crystal	case	theory	remark	result
free-standing fluorite (Fm-3m) CeO2(100) slab with 4 cation layers	pristine surface	r2SCAN+rVV10	not checked against measurements	interlayer spacing between cation layers 1 and 2 (numbered from the surface, averaged over both faces) 2.752 Å; interlayer spacing between cation layers 2 and 3 (numbered from the surface, averaged over both faces) 2.735 Å
unsupported 2-cation-layer ZrO2 (001) slab cleaved from the tetragonal P42/nmc phase	reference cell for hkl: 3.6 × 3.6 × 5.2 Å, adsorbate loading per face: 2 H2O per 26 Å²	r2SCAN+rVV10	not checked against measurements; it may have no barrier to the lower form; sensitive to the arrangement of H; only metastable	interlayer spacing between cation layers 1 and 2 (numbered from the surface with the higher vacuum level) 2.553 Å
a free-standing (110) film of 10 cation layers cut from rock salt (Fm-3m) ZnO	2×2 cell, with 5 H2O taken up on each face per 51 Å² cell	r2SCAN+rVV10	not checked against measurements	interlayer spacing between cation layers 1 and 2 (numbered from the surface, averaged over both faces) 1.661 Å; interlayer spacing between cation layers 2 and 3 (numbered from the surface, averaged over both faces) 1.447 Å; interlayer spacing between cation layers 3 and 4 (numbered from the surface, averaged over both faces) 1.534 Å; interlayer spacing between cation layers 4 and 5 (numbered from the surface, averaged over both faces) 1.491 Å; interlayer spacing between cation layers 5 and 6 (numbered from the surface, averaged over both faces) 1.518 Å
free-standing TiO2(110) (α-PbO2-type parent phase, Pbcn, No. 60, thickness of 4 cation layers)	reference cell for hkl: 4.5 × 5.5 × 4.9 Å, adsorbate loading per face: 2 H2O per 35 Å²	r2SCAN+rVV10	not checked against measurements	interlayer spacing between cation layers 1 and 2 (numbered from the surface, averaged over both faces) 3.503 Å; interlayer spacing between cation layers 2 and 3 (numbered from the surface, averaged over both faces) 3.500 Å
a free-standing (110) film of 2 cation layers cut from tetragonal (P42/nmc) Hf0.5Zr0.5O2	indexed on a 3.6 × 3.6 × 5.2 Å cell, Hf and Zr in alternate planes, in-plane lattice relaxed, with areas as cut, bare	r2SCAN+rVV10	not checked against measurements; the film left that phase as it relaxed, and what it became depends on the search	interlayer spacing between cation layers 1 and 2 (numbered from the surface, averaged over both faces) 2.402 Å